{"compound": "rhombohedral Sb2Te3 (0001) on rhombohedral Al2O3 (0001)", "method": "r2SCAN+rVV10", "work of separation W_sep [J m⁻²]": 0.42, "shortest interatomic distance across the interface [Å]": 3.00, "dipole-induced potential shift at the interface [eV]": -0.72}
{"compound": "cubic YSe (100) on cubic LuMg (100)", "method": "r2SCAN+rVV10", "work of separation W_sep [J m⁻²]": 1.34, "shortest interatomic distance across the interface [Å]": 2.71, "Φ(YSe) − Φ(LuMg) [eV]": -0.65}